| Crystal | Symmetry | System | Theory | WF [eV] | experimental value |
|---|---|---|---|---|---|
| EuGe2 | Cmmm, #65 | (110) facet, outermost layer Ge, subsurface Eu | DFT-r2SCAN | 4.41 | - |
| YbB6 | Pm-3m, #221 | (110) facet, outermost layer a half layer of YbB2, subsurface 2 B | DFT-r2SCAN | 3.85 | YbB6 (Pm-3m): work function 3.13 eV (thermionic) |
| pyrochlore Ir2Y2O7 | - | (111) facet, outermost layer 3 O, subsurface O | DFT-r2SCAN | 5.48 | - |
| In6Y11Ge4 | I4/mmm, #139 | (110) facet, outermost layer Y4In, subsurface Y5Ge2 | DFT-r2SCAN | 3.23 | - |
| Nb3AsTe3 | P6_3/m, #176 | (11-20) facet, outermost layer Te, subsurface Nb, NbTe (out of NbTe2) and NbTe2 | DFT-r2SCAN | 3.60 | - |
| AlGaMn | P4_2/mmc, #131 | (101) facet, outermost layer 2 Ga, subsurface Mn | DFT-r2SCAN | 4.57 | - |
| Sn2PtLa6 | P-62m, #189 | (10-10) facet, outermost layer a half layer of La2Pt, subsurface La | DFT-r2SCAN | 3.00 | - |
| Sn4CuPtLa2 | Amm2, #38 | (113) facet, outermost layer a half layer of Cu, subsurface Pt | DFT-r2SCAN | 3.83 | - |
| Ga7Pd3 | Im-3m, #229 | (110) facet, outermost layer Ga, subsurface Pd | DFT-r2SCAN | 4.28 | - |
| Sn4P3 | R-3m, #166 | (0001) facet, outermost layer Sn, subsurface P | DFT-r2SCAN | 4.61 | - |
| Zn5Sc4Y | P4/mmm, #123 | (001) facet, outermost layer Zn, subsurface Sc | DFT-r2SCAN | 4.30 | - |
| Al12AuY4 | Im-3m, #229 | (100) facet, outermost layer Al, subsurface Y4Al2 | DFT-r2SCAN | 3.54 | - |
| Ni4MgCa | F-43m, #216 | (110) facet, outermost layer CaMgNi2, subsurface 2 Ni | DFT-r2SCAN | 3.22 | - |
| cubic Laves phase Co2Nb | - | (110) facet, outermost layer a half layer of Co, subsurface NbCo | DFT-r2SCAN | 4.29 | - |
| B20 PtAl | P213 | (110) surface, ending in Pt over PtAl | DFT-r2SCAN | 4.78 | - |
| ZnMg6CuO8 | P4/mmm, #123 | (001) facet, outermost layer Mg2O2, subsurface MgZnO2 | DFT-r2SCAN | 3.24 | - |